Simulation summary

Cs2LaBiS4 (P2/m) by DFT-PBEsol => average electron effective mass 0.38 m_0
Rb2Ag2TiSe4 (C222) by DFT-PBEsol => average electron effective mass 0.79 m_0
ZnWN2 (P63/mmc) by DFT-PBEsol (remark: doubtful: the gap is so narrow that the bands may be inverted) => average electron effective mass 0.44 m_0
Sr2SnSe3 (P-3m1) by DFT (LDA) => average electron effective mass 0.22 m_0
ZnCdAl2I8 (P1) by r2SCAN+D3(BJ)-ATM => average electron effective mass 0.62 m_0
Al7P4SbAs2 (P1) by DFT-r2SCAN (remark: doubtful) => average electron effective mass 0.32 m_0
MgBi2S6 (C2/m) by DFT-r2SCAN (remark: doubtful) => average electron effective mass 0.51 m_0
KAuO (I4/mmm) by DFT-PBEsol (remark: doubtful) => average electron effective mass 0.37 m_0
Cs2MgI2Cl2 (I4/mmm) by DFT-r2SCAN => average electron effective mass 0.42 m_0
YRhH6 (R-3m) by PBEsol+U+SOC => average electron effective mass 0.51 m_0
VCoGe (F-43m) by LDA (VWN) => average electron effective mass 0.37 m_0
AgHg2InS4 (I-42m) by DFT-r2SCAN (remark: doubtful: the gap is so narrow that the bands may be inverted) => average electron effective mass 0.05 m_0
Cd3SbCl3 (Pm) by PBEsol+D3(BJ) => average electron effective mass 0.16 m_0
Sr2As2O2TeSe2 (C2/m) by DFT-r2SCAN (remark: doubtful) => average electron effective mass 0.26 m_0
CsH2I (Pmmn) by DFT (LDA) => average electron effective mass 0.65 m_0
La4Sb2S3 (P-3m1) by optB88-vdW (remark: doubtful: the gap is so narrow that the bands may be inverted) => average electron effective mass 0.50 m_0
NaAg4I5 (I4/mmm) by EV93 => average electron effective mass 0.49 m_0
Ag2POF5 (Imm2) by SG4 => average electron effective mass 0.58 m_0
Mg4MoTeO10 (Amm2) by DFT-r2SCAN => average electron effective mass 3.15 m_0
ScIn2AuO6 (P-1) by r2SCAN+D3(BJ) => average electron effective mass 1.06 m_0
YGaO3 (R-3c) by DFT-PBEsol => average electron effective mass 0.52 m_0
Ba2CaSbBr2Cl (P4/mmm) by DFT-HSE06 => average electron effective mass 0.44 m_0
K2SCl6 (C2/m) by DFT-PBEsol (remark: doubtful) => average electron effective mass 0.48 m_0
half-Heusler TiIrSb (F-43m) by AM05 => average electron effective mass 0.62 m_0